{"compound": "monoclinic HfO2", "space_group": "P21/c", "system": "interstitial Ta, charge +3", "method": "r2SCAN meta-GGA", "remark": "the ground state's spin is unsure", "Bader charge of O (mean over 2 atoms 2.0 Å from the defect's centre) [e]": -1.31, "Bader charge of O (mean over 3 atoms 2.1 Å from the defect's centre) [e]": -1.30, "Bader charge of O (one atom 2.3 Å from the defect's centre) [e]": -1.35, "Bader charge of O (one atom 2.4 Å from the defect's centre) [e]": -1.35, "Bader charge of Hf (one atom 2.5 Å from the defect's centre) [e]": 2.33, "Bader charge of Hf (mean over 2 atoms 2.9 Å from the defect's centre) [e]": 2.59}
{"compound": "ordered Hf0.5Zr0.5O2", "space_group": "#7", "system": "lanthanum-vacancy pair (La_Hf–Vac_O), -3 charge state, polar o-phase, Hf and Zr ordered on alternate (001) planes, O site with O–Hf = 2.04–2.13 Å (×2) and O–Zr = 2.17 Å (×1)", "method": "r2SCAN meta-GGA", "remark": "the vacancy's electrons may be shared out unevenly", "Bader charge of O (one atom 3.0 Å from the defect's centre) [e]": -1.35, "Bader charge of O (mean over 2 atoms 3.1 Å from the defect's centre) [e]": -1.35, "Bader charge of Zr (one atom 3.2 Å from the defect's centre) [e]": 2.45, "Bader charge of O (one atom 3.3 Å from the defect's centre) [e]": -1.38, "Bader charge of Zr (one atom 3.3 Å from the defect's centre) [e]": 2.45, "Bader charge of O (one atom 3.4 Å from the defect's centre) [e]": -1.33}
{"compound": "α-quartz SiO2", "system": "gallium-potassium pair (Ga_Si–K_i), charge 0, atom: O with 1 Si at 1.59 Å, 1 Ga at 1.85 Å and 1 K at 2.38 Å, 1.8 Å from the defect", "method": "r2SCAN meta-GGA", "Bader charge of O (ground state) [e]": -1.52, "change in the Bader charge of O (from the perfect crystal) [e]": 0.11}
{"compound": "baddeleyite (ZrO2)", "system": "nitrogen-strontium pair (N_O–Sr_Zr), q = +3, 3-fold coordinated O site, host O–Zr bond lengths 2.05–2.16 Å", "method": "r2SCAN meta-GGA", "Bader charge of O (one atom 5.5 Å from the defect's centre) [e]": -1.33, "Bader charge of O (one atom 5.6 Å from the defect's centre) [e]": -1.33}